Computed values

[r2SCAN meta-GGA] Cs2CdGeS3O in P1 (remark: doubtful: the cell and its end members may not have kept one structure): excess enthalpy over a mechanical mixture of I-4 Cs2CdGeO4 and I-4 Cs2CdGeS4 = 8.119 meV/atom
[GAM] SnTiBa2O6 in P4/mmm, #123: elastic stiffness c44 = 102.5 GPa, ν (Hill average) = 0.233, aggregate compressional wave velocity VP = 6.422 km/s, transverse elastic wave velocity in the polycrystal = 3.788 km/s, elastic-constant Debye temperature TD = 518.0 K
[MEAM (force field)] Ni2Co4Fe(11-20) surface in R3m, #160, 4.9 Å slab (remark: doubtful: the cell isn't fully relaxed): specific surface energy = 2.09 J m-2
[HSE06 hybrid DFT] BiAg2SrF8 in P-1, #2, neutral Bi-on-Ag antisite (Bi_Ag), 36-atom cell, chemical potentials of the pure elements (remark: doubtful: it includes the strain energy of another functional's geometry): E_f = -6.47 eV
[r²SCAN+SOC] In2Rh in Fm-3m, #225: DOS within ~0.2 eV of EF = 0.495 states/eV per atom, mean magnitude of the group velocity on the Fermi surface = 8.744 10⁵ m/s
[r²SCAN-L] Zr3Cr8Al in P3m1, W substituting for Zr (next to 12 Cr and 4 Zr), 1 in 9: substitutional energy = 0.13 eV
[DFT (PBEsol)] NiFe3(0001) surface in R-3m, #166, 6.5 Å slab: work function Φ = 4.22 eV
[DFT (PBEsol)] SrMgZn in P-6m2, Al substituting for Zn, 1 in 12: DOS within ~0.4 eV of EF = 0.766 states/eV per atom
[DFT (PBEsol)] Ru4LaB4 in P4_2/n, #86, Ca-on-La substitution (Ca_La), 1/4 substitution: DOS within ~0.4 eV of EF = 0.552 states/eV per atom
[v2-sregTM] Ta2WMo2Si3 in C2/c, neutral W-on-Ta antisite, 32-atom cell: DOS within ~0.4 eV of EF = 0.496 states/eV per atom
[DFT (PBEsol)] PtSrAs2 in Cmcm, #63: volume = 21.6 A^3/atom
[DFT (PBEsol)] Pb3SnRh2 in Fmm2, #42: volume = 21.0 A^3/atom